PBEsol gives rhombohedral InAl3O6 [#146] (+2% biaxial strain in the (0001) plane, other dimensions held) a static dielectric constant of 13.1.
PBEsol predicts that monoclinic Sc2Ti2O7 [#12] (-0.75% uniaxial strain along [100]) has a static dielectric constant of 15.9.
LDA predicts that AlInN2 [R-3m] (+1.5% uniaxial strain along [0001]) has a static dielectric constant of 28.8.
PBEsol gives half-Heusler LiMgP [#216] (+1% uniaxial strain along [110]) a static dielectric constant of 11.6.
PBE predicts that tetragonal LuNaSSe [#109] (+0.5% uniaxial strain along [110]) has a static dielectric constant of 23.0.
PBE predicts that tetragonal SrCu2O2 [#141] (+1.6% biaxial strain in the (001) plane, other dimensions held) has a static dielectric constant of 19.2.
PBE gives zabuyelite (Li2CO3) [C2/c] (-1.5% biaxial strain in the (100) plane) a static dielectric constant of 5.4. In the lab, unstrained Li2CO3 (C2/c) shows a static permittivity of 4.9 (291 K, at 200 kHz).
PBEsol gives rhombohedral SnZrO3 [#160] (-0.5% biaxial strain in the (0001) plane) a static dielectric constant of 25.5.
PBE gives rhombohedral BaTiO3 a static dielectric constant of 31.5. Measurements on BaTiO3 (R3m) find a static permittivity of 500 (trigonal, 173 to 203 K, approximate, below 1e8 Hz).
PBE+D3(BJ) predicts that 2H-WSSe (+2% biaxial strain in the (0001) plane) has a static dielectric constant of 12.8.
PBEsol gives zinc-blende CdS (+1.5% uniaxial strain along [001]) (remark: doubtful) a static dielectric constant of 10.0. In experiments on unstrained CdS (hexagonal, P63mc), the static permittivity is 10 (at 1 MHz).
PBEsol gives rhombohedral GaAlPAs [#160] (-1% biaxial strain in the (11-20) plane) (remark: doubtful) a static dielectric constant of 12.4.
PBEsol gives oldhamite (CaS) a static dielectric constant of 11.6. In experiments on it, the static permittivity is 9.3.
PBE predicts that GaAlN2 [P3m1] (-2% biaxial strain in the (0001) plane) has a static dielectric constant of 9.4.
PBEsol gives AlBN2 [P3m1] (-2% biaxial strain in the (0001) plane) a static dielectric constant of 9.7.
PBEsol gives Sc3GaAlN5 [Cm] a static dielectric constant of 52.4.